## tetragonal TaMo₆ (space group I4/mmm)
EAM (force field) results
K0: 252 GPa

## hexagonal Ag₃Sb (space group P6₃/mmc)
MACE-MPA-0 (machine-learned potential) results
K0: 73 GPa

## monoclinic Cd₂Sn₂PAs₃ (space group C2)
SevenNet-0 (machine-learned potential) results
K0: 47 GPa

## PdNi2 (space group P-3m1)
MEAM (force field) results
K0: 188 GPa

## orthorhombic GaAlBAs₃ (space group Imm2)
MACE-MPA-0 (machine-learned potential) results
K0: 76 GPa

## La4Y2C3Se3 (space group C2/m)
DFT (r2SCAN) results
K0: 87 GPa

## rhombohedral Ra₂AsI (space group R3̄m)
DFT (PBEsol) results
K0: 25 GPa

## CrIr3 (space group Pm-3m)
DFT (r2SCAN) results
K0: 313 GPa

## monoclinic Ta₃WCu₄Al₄ (space group Cm)
DFT (PBEsol) results
K0: 191 GPa

## triclinic InPS₃Se (space group P1)
DFT (PBEsol) results
K0: 20 GPa

## tetragonal In₂GeTe (space group I4̄2d)
PET-OMat-S+D3(BJ) (machine-learned potential) results
K0: 41 GPa

## orthorhombic CsK₂CdF₅ (space group Immm)
PET-MAD-S 1.6 (machine-learned potential) results
K0: 39 GPa

## orthorhombic La₃YSb₄ (space group Cmmm)
PET-OMat-S (machine-learned potential) results
K0: 51 GPa

## In3Ga2PSb4 (space group Imm2)
DFT (PBEsol) results
K0: 50 GPa

## HfZr3Zn2In5 (space group Pm)
DFT (PBEsol) results
K0: 101 GPa

## tetragonal CaMg₂CdTe₂Se₂ (space group I4/mmm)
PET-MAD-S 1.6 (machine-learned potential) results
K0: 52 GPa